First-principles data

1. Y₂Sc₃In₃N₈ (P4̄m2), neutral Y_In (site 3 of 3), 32 atoms per supercell: DFT-HSE06 calculated largest energy gap near the Fermi level 1.849 eV, calculated energy separation between the highest filled and lowest empty states 1.849 eV